First-principles data

When Zr2Nb2AlGa (Cmcm) is calculated with LDA (remark: doubtful: it includes the strain energy of another functional's geometry), the energy of mixing from ZrNbGa and ZrNbAl in the I4/mmm structure is 2.365 meV/atom.